Computed values

With r²SCAN, we obtain for an O atom (bonded to 2 Ga and 1 Zn; 3.19 Å from the defect) at interstitial H (charge +1; as a hydroxyl; nearest metals Ga at 2.3 Å, Ga at 2.5 Å, Ga at 2.5 Å, Ga at 2.7 Å and Zn at 2.8 Å) in amorphous Ga-Zn-O with Ga:Zn = 2:1 (remark: not checked against measurements; a learned potential made the glass; includes a lasting rearrangement of the glass; without the cell's charged background, about 0.2 eV higher per unit of positive charge; with the core hole its sign may differ) an initial-state O 1s binding-energy shift (relative to its element's mean in the defect-free film) of 0.08 eV and an initial-state O 1s binding-energy shift (relative to the same atom without the defect) of -0.03 eV.
Calculations on an O atom (bonded to 3 In and 1 Zn; 2.63 Å from the defect) at an O vacancy holding two H (charge 0; as two H on metals; the missing O was bonded to 2 In and 2 Zn; nearest metals Zn at 2.0 Å, In at 2.1 Å, Zn at 2.5 Å, In at 2.7 Å and In at 3.4 Å) in amorphous In-Zn-O with In:Zn = 1:1 with r²SCAN (remark: not checked against measurements; a learned potential made the glass; the structure isn't a minimum in HSE06; with the core hole its sign may differ) yield an initial-state O 1s binding-energy shift (relative to its element's mean in the defect-free film) of 0.35 eV and an initial-state O 1s binding-energy shift (relative to the same atom without the defect) of 0.17 eV.
Calculations on an O atom (bonded to 2 In and 1 Ga; 2.94 Å from the defect) at an O vacancy (charge 0; the missing O was bonded to 2 In and 2 Zn; nearest metals In at 1.3 Å, Zn at 2.1 Å, In at 2.4 Å, Zn at 3.1 Å and Zn at 3.1 Å) in amorphous indium gallium zinc oxide with an atomic ratio of In:Ga:Zn = 2:1:3 with r²SCAN (remark: not checked against measurements; a learned potential made the glass; with the core hole its sign may differ) yield an initial-state O 1s binding-energy shift (relative to its element's mean in the defect-free film) of -0.28 eV and an initial-state O 1s binding-energy shift (relative to the same atom without the defect) of -0.08 eV.
Calculations on an O atom (bonded to 3 In and 1 Zn; 2.69 Å from the defect) at interstitial H (charge -1; as a hydroxyl; nearest metals Ga at 2.3 Å, Zn at 2.6 Å, In at 2.7 Å, Ga at 2.8 Å and In at 2.8 Å) in amorphous In-Ga-Zn oxide (In:Ga:Zn = 3:1:2) with r²SCAN (remark: not checked against measurements; a learned potential made the glass; it may ionize in a larger cell; metals trap two of the electrons, and in HSE06 such forms are almost never as stable as charge +1; without the cell's charged background, about 0.2 eV higher per unit of positive charge; with the core hole its sign may differ) yield an initial-state O 1s binding-energy shift (relative to its element's mean in the defect-free film) of 0.20 eV and an initial-state O 1s binding-energy shift (relative to the same atom without the defect) of -0.01 eV.